- an O vacancy with added N near the interface of amorphous SiO2 on amorphous InGaZnO4, 0.3 Å into the amorphous SiO2 from interface 1: HISS (remark: one site in one model; a metastable level in HSE06; the defect moves or rebonds away from this site; includes a wider rearrangement of the stack; the same calculation in HSE06 missed its lab check) transition level above valence band of amorphous InGaZnO4 (+3/+2) 2.70 eV